Computed values

Q: What does r2SCAN+rVV10 with HSE06 band edges give for Al on Zn's site in Zn4TeSe3 (P-43m) (in the growth that favours it most)?
A: The formation energy at the VBM for charge state +1 is -1.18 eV, the formation energy at the VBM for charge state 0 is 0.93 eV and the formation energy at the VBM for charge state -1 is 3.52 eV.

Q: What does r2SCAN with HSE06 band edges give for H substituting for O (H$_{\mathrm{O}}$) in O$_3$W (P2$_1$/c, monoclinic) (4e (0.04, 0.54, 0.28), under optimal growth conditions for forming this defect) (remark: further charges may be stable)?
A: The formation energy at the VBM for charge state 0 is 2.35 eV.